We ran LAK ΔSCF on r2SCAN geometries on a Ga atom (with a share of the trapped electrons; neighbours O at 1.85, 1.86 and 1.97 Å; nearest metal Ga at 2.67 Å; 1.67 Å from the defect) at an O vacancy (charge 0; the missing O was bonded to 2 Ga and 1 Zn; nearest metals Ga at 1.6 Å, Ga at 1.7 Å, Zn at 2.6 Å, Ga at 3.3 Å and Zn at 3.5 Å) in reduced-density amorphous InGaZnO4 (ρ = 5.24 g cm⁻³) (remark: not checked against measurements; a learned potential made the glass) and found that its core-level Ga 2p binding-energy shift (relative to its element's mean in the defect-free film) is -0.25 eV.